formula, space group, system, functional, remark, result
CdTe (cadmium(II) telluride), F4̄3m, "γ-line for a rigid shift of 1/2[11̄0] on the (111) plane, shuffle set, 2% biaxial tensile strain in the slip plane", PBEsol on r2SCAN geometries, not checked against measurements, unstable stacking fault energy γ_usf with relaxation only normal to the slip plane 492 mJ/m²
clean (0001) facet of Co, -, "(cyclopentadienyl)tris(dimethylamido)hafnium adsorbed, in-plane cell area 0.84 nm²", transition-state theory on optB88-vdW//r2SCAN+rVV10, not checked against measurements; crowded by its periodic images, Arrhenius activation energy of molecular desorption at 250 °C 1.58 eV; common logarithm of k_des in s⁻¹ for the molecularly adsorbed species leaving intact at 150 °C 3.7; common logarithm of k_des in s⁻¹ for the molecularly adsorbed species leaving intact at 250 °C 7.3; common logarithm of k_des in s⁻¹ for the molecularly adsorbed species leaving intact at 350 °C 9.8; common logarithm of k_des in s⁻¹ for the molecularly adsorbed species leaving intact at 450 °C 11.5
clean (0001) facet of Ru, -, "reaction Ru(EtCp)2 → C14H17Ru* + H* (by C-H scission; Ru(EtCp)2 = bis(ethylcyclopentadienyl)ruthenium) at a full inhibitor layer of trimethoxy(propyl)silane (bound by Si(nPr)(OMe)3 → SiC6H15O3* + ½ H2; 1.9 per nm²), surface cell area 1.57 nm², p = 10 Pa", transition-state theory on rev-vdW-DF2//r2SCAN+rVV10, not checked against measurements; an unconfirmed saddle; assumes that the H is carried off; with estimated vibrations, "log₁₀ of the net reaction rate per surface site (s⁻¹) at 150 °C, side reactions ignored -14.4; log₁₀ of the net reaction rate per surface site (s⁻¹) at 250 °C, side reactions ignored -12.0; log₁₀ of the net reaction rate per surface site (s⁻¹) at 350 °C, side reactions ignored -10.3"
sapphire (aluminum(III) oxide), -, "vacancy–C complex (V_O–C_O), charge -1, spin 1/2, about C1 symmetry, nucleus: O with 4 Al at 1.86 to 1.97 Å, 1.97 Å from the atom with the most spin", r2SCAN on HSE06 geometries, in a test radical the isotropic part was over 25% off the all-electron value, isotropic ¹⁷O hyperfine constant A_iso -23.5 MHz; anisotropic ¹⁷O hyperfine coupling constant b (A∥ = a + 2b) -4.62 MHz
wurtzite gallium mononitride, P6₃mc, "Ni at the Ga position, charge state 0, 3 unpaired spins, defect concentration 1e20 cm⁻³, at 300 K in the relaxation time approximation", HSE06 (partly with r2SCAN force constants) + T-matrix and Boltzmann transport, the same calculation in r2SCAN missed its lab check; leaves out scattering by the defect's spin or reorientation, ν at 50% cumulative κL 3.1 THz; phonon mean free path Λ corresponding to a normalized cumulative thermal conductivity of 50% 470 nm
electron-attachment-induced cleavage of vapor-phase TeO₂Br into neutral TeO₂ and the atomic bromine anion, -, -, B2GP-PLYP-D3(BJ)//ωB97X-D3(BJ), not checked against measurements, thermochemical threshold at 0 K -2.72 eV
an O vacancy in amorphous In-Zn oxide (In:Zn = 1:1), -, "23 sampled sites that can trap electrons, Fermi level at the conduction band minimum", HSE06 (relaxed in HSE06), a learned potential made the glass; not checked against measurements, percentage of sites favoring the +2 charge state energetically 74 %; percentage of sites favoring the 0 charge state energetically 26 %
gaseous Sn(NMe2)4, -, -, PBE0-D3(BJ), -, permanent electric dipole moment 0.00 D; highest occupied molecular orbital (HOMO) energy -5.77 eV; calculated HOMO–LUMO gap 5.50 eV; zero-point energy (ZPE) 857.6 kJ mol⁻¹; S° at T = 298 K 597 J/(mol K); ω of the strongest IR band (harmonic) 2955 cm⁻¹
deprotonation of [IrCl(H₂O)₅]²⁺ in water to give [IrCl(OH)(H₂O)₄]⁺ and H⁺, -, -, PBE0-D3(BJ)/SMD//B3LYP-D4 with no outer waters and a literature proton hydration energy, the same calculation in ωB97M-V/SMD missed its lab check; the method's mean absolute error on like measurements is 4.1 log units; a structure keeps a stray imaginary mode, negative base-10 logarithm of the acid dissociation constant at 25 °C 1.4
silicon (100)-(2×1) with a single fluorine on each dimer atom, -, "etch step F2(g) → F (on a further Si) + F (on a further Si and a further Si), with the surface's Si-Si parted (the first reaction of F2 near the Si-Si dimer bond of (*Ge)2(*SiF)SiF; Ge in place of two of the site's Si neighbours), 1.18 nm² slab cell", RPBE//r2SCAN+rVV10, not checked against measurements, energy of adsorption before the reaction step (negative if bound) 0.19 eV; reaction energy relative to the separated reactants -4.88 eV
the reaction SiClI3* → SiClI2* + I* on Si-terminated MnP-type RhSi(011) (axes b < a < c), -, -, harmonic transition-state theory on RPBE//rev-vdW-DF2, a reactant or product has no intact minimum; further bonds break past the saddle, log10 of the reaction probability per gas-surface collision at 300 °C -8.1
gas-phase dissociation AuCl(CNMe) → AuCl + CNMe, -, CNMe: methyl isocyanide, r2SCAN-D4//ωB97X-D3(BJ), not checked against measurements, "bond strength (BDE, 0 K) 3.14 eV"
amorphous SiC:H with a hydrogen content of 42 at.% (simulation cell Si₄₀C₄₄H₆₀), -, "reaction Si-CH3 + H2 → Si-H + CH4 of one molecule with one Si-CH3 bond, at one typical 1.88 Å bond of the attacked SiC4 unit, leaving-group C attached to 3 H and 1 Si, its other bonds at 109°, 112° and 113° to this one", r2SCAN+rVV10, this method missed its lab check on reaction energies; the glass is a bond-switching model, "reaction free energy (25 °C, 1 bar of each gas, by-product in the gas phase) -0.06 eV; reaction free energy (400 °C, 1 bar of each gas, by-product in the gas phase) -0.13 eV; reaction free energy (900 °C, 1 bar of each gas, by-product in the gas phase) -0.17 eV"
the reaction MoHCp2* → MoH(Cp)* + (Cp)* on Mo(111), -, -, harmonic transition-state theory on r2SCAN+rVV10//rev-vdW-DF2, "the same calculation in rev-vdW-DF2 missed its lab check on barriers; the barrier may be too low, as DFT didn't follow the whole path; the barrier may be far too high, as the path may not begin at the reactant's lowest pose", log10 k_fwd (s⁻¹) at 200 °C 6.6; log10 k_fwd (s⁻¹) at 300 °C 7.5; log10 k_fwd (s⁻¹) at 400 °C 8.2; base-10 logarithm of the per-site reverse rate constant in s⁻¹ at 300 °C and unit coverages 1.7
"F adsorbed on clean TiN(100), coverage 22.4 nm⁻²", -, "removal of one surface atom as TiF(g), 0.71 nm² slab cell", rev-vdW-DF2//r2SCAN+rVV10, "not checked against measurements; a rebuilt layer, which a real surface needn't reach; an upper bound; the slab may be too thin", "ΔE_rem (minimum over sites found, any ligands supplied by the surface) 8.50 eV"
underdense amorphous InGaZnO₄ of density 5.24 g/cm³, -, "H atom (neighbours Ga at 1.58 Å (which has 3 O); nearest O at 2.77 and 2.84 Å) at an O vacancy holding one H (charge +1; as H on metal; the missing O was bonded to 1 In, 1 Ga and 1 Zn; nearest metals Ga at 1.5 Å, Zn at 2.4 Å, In at 3.3 Å, Zn at 3.4 Å and Zn at 3.4 Å)", LAK on r2SCAN geometries, "such values missed their lab check, which had only other elements; a learned potential made the glass", ²H quadrupole coupling constant C_Q 0.071 MHz; quadrupole asymmetry parameter η 0.11
third transition state in the aqueous cleavage of the Ti-N bond of Ti(OH)3-NHTi(OH)3 (a cluster model of the oxidised surface of a nitride of Ti) by HF2⁻ with NH4⁺, -, "3 further explicit waters, etchant at 1 mol/L, its parts already together, a path on which the metal first binds the new group; at this point: Ti-N breaks", ωB97M-V/SMD//B3LYP-D4, -, intrinsic atomic orbital partial charge on the central titanium atom 1.57 e; intrinsic atomic orbital (IAO) charge of the departing nitrogen -0.96 e
a-In–Ga–Zn–O with cation ratio In:Ga:Zn = 5:1:6, -, "O atom (neighbours Zn at 1.95 Å (which has 4 O), Zn at 2.03 Å (4 O), Zn at 2.10 Å (4 O), In at 2.12 Å (4 O); 2.12 Å from the defect) at an O vacancy (charge +2; the missing O was bonded to 2 In and 2 Zn; nearest metals Zn at 2.0 Å, Zn at 2.4 Å, In at 2.4 Å, In at 2.7 Å and Zn at 3.0 Å)", r2SCAN with half a core hole, such values missed their lab check; a learned potential made the glass, change in oxygen K-edge X-ray absorption onset energy from that of the same atom without the defect -0.19 eV; shift of the intensity-weighted mean energy of the O K-edge absorption vs. the same atom with the defect absent -0.13 eV
Si₂CN₄ (silicon carbodiimide nitride), Aea2, "S at the N position, site 8b, first coordination shell 1 × C, average site–C distance 1.21 Å", r2SCAN, -, "nearest-neighbour S–C distance, charge state +1 1.60 Å; sulfur displacement from the lattice site in the +1 charge state 0.86 Å; nearest-neighbour S–C distance, charge state 0 1.72 Å; sulfur displacement from the lattice site in the 0 charge state 0.72 Å; nearest-neighbour S–Si distance, charge state -1 2.00 Å; sulfur displacement from the lattice site in the -1 charge state 0.82 Å"
gas-phase dissociative electron attachment e⁻ + Se(SiMe3) → Se + SiMe3⁻, -, -, PBE0-D3(BJ)//ωB97X-D3(BJ), not checked against measurements, thermochemical threshold at 0 K 2.73 eV
solid C20H40Cl2N4Si2 (SMILES CC(C)(C)N1C=CN(C(C)(C)C)[Si]1(Cl)[Si]1(Cl)N(C(C)(C)C)C=CN1C(C)(C)C), -, "molecular solid crystallizing in P21/c, primitive cell containing 4 formula units", r2SCAN-D4//rev-vdW-DF2, the same calculation in rev-vdW-DF2 missed its lab check on differences between like compounds, static sublimation energy without vibrational contributions 118.7 kJ mol⁻¹; heat of sublimation at 298 K (approximated as static energy − 2RT) 113.8 kJ mol⁻¹; D4 term of the sublimation energy excluding zero-point and thermal effects 88.0 kJ mol⁻¹
the gas-phase reaction MoOF → MoF + O, -, -, PBE0-D3(BJ), not checked against measurements, "heat of reaction, ΔH, at 298 K 605.8 kJ mol⁻¹; molar reaction entropy at 298 K, 1 bar 120 J/(mol K)"
gaseous InMe(OtBu), -, name: (tert-butoxo)(methyl)indium, ωB97M-V//ωB97X-D3(BJ), -, In 5s AO contribution to the ionized MO (vertical ionization) 32 %; In 5p AO contribution to the ionized MO (vertical ionization) 25 %; C 2p AO contribution to the ionized MO (vertical ionization) 19 %; O 2p AO contribution to the ionized MO (vertical ionization) 12 %; fraction of the orbital vacated by vertical ionization not spanned by the occupied free-atom shells 7 %; r.m.s. radius of the orbital that loses an electron on vertical ionisation 2.1 Å
"reaction HCl + [Al(OH)₃(NH₂)]⁻ = NH₃ + [AlCl(OH)₃]⁻ (aqueous, as written)", -, "purely implicit solvation in pure water, undissociated molecules at 1 M", ωB97M-V/SMD//B3LYP-D4, checked against only a few measurements, ΔrG(25 °C) -126.3 kJ mol⁻¹; ΔE_rxn (electronic) -134.1 kJ mol⁻¹
breakup of the free negative ion BFCl₂⁻ into BFCl and Cl⁻ fragments, -, -, ωB97M-V//ωB97X-D3(BJ), not checked against measurements, 0 K dissociation energy 1.75 eV
ZnO (zinc monoxide), P6₃mc, "Na interstitial at the (0001) I1 stacking fault, charge state +1", HSE06 on r2SCAN geometries, not checked against measurements, "minimum segregation energy over sites in the planar fault, for the side of the polar fault on which the defect has the lower energy, negative if bound to the fault 0.683 eV; minimum segregation energy over sites near the planar fault, for the side of the polar fault on which the defect has the lower energy, negative if bound to the fault -0.003 eV"
bare Ir(111), -, "ordered monolayer of the phosphonic acid C8H19O3P (R-PO(OH)2 → RPO3H* + ½ H2, R = octyl), 4.49 molecules per nm², 2 per cell", BEEF-vdW on rev-vdW-DF2 geometries, not checked against measurements, φ (uncoated substrate) 5.72 eV
gas-phase dissociative electron attachment e⁻ + MoCp2F → MoCp2⁻ + F, -, -, B2GP-PLYP-D3(BJ)//ωB97X-D3(BJ), not checked against measurements, thermochemical threshold at 0 K 3.76 eV
acid dissociation [VOCl(H₂O)₄]⁺(aq) ⇌ [VOCl(OH)(H₂O)₂](aq) + H₂O + H⁺(aq), -, -, PBE0-D3(BJ)/SMD//B3LYP-D4 with 12 explicit outer waters, the same calculation in ωB97M-V/SMD missed its lab check; the method's mean absolute error on like measurements is 2.2 log units, negative base-10 logarithm of the acid dissociation constant at 25 °C -0.4
gas-phase reaction e + AlCl₂(NCO) → NCO⁺ + AlCl₂ + 2e, -, -, r2SCAN-D4//ωB97X-D3(BJ), not checked against measurements, thermochemical threshold at 0 K 16.72 eV
C11b MoSi2(110) / about 5 Å of melt-quenched TiN / C11b MoSi2(110) junction, -, "lowest-energy of 3 small samples, layers listed bottom to top, close-packed rows parallel", r2SCAN + Landauer transport, "this method missed its lab check on sharp joins of pure metals; a learned potential made the glass; the film has reacted with the leads; sensitive to the cell, as the crystal has few channels", ASR (area-specific resistance) 21.0 fΩ m²; electron reflection coefficient R (mean) 70.6 %; Landauer G/A 0.03358 ×10¹⁵ S/m²
H at an interstitial site in amorphous In-Ga-Zn oxide (In:Ga:Zn = 2:1:3 at. ratio), -, "number of atoms: 162, sample index: 7", DD-PBE0 + transition-state theory with r2SCAN prefactors, "a learned potential made the glass; the activation energy is too high, to judge by measurements", "base-10 logarithm of the defect diffusivity in cm²/s at 100 °C, Fermi energy at the conduction band edge, with trapping at charge -1 -22.3; base-10 logarithm of the defect diffusivity in cm²/s at 200 °C, Fermi energy at the conduction band edge, with trapping at charge -1 -17.7; base-10 logarithm of the defect diffusivity in cm²/s at 300 °C, Fermi energy at the conduction band edge, with trapping at charge -1 -14.7; base-10 logarithm of the defect diffusivity in cm²/s at 400 °C, Fermi energy at the conduction band edge, with trapping at charge -1 -12.6"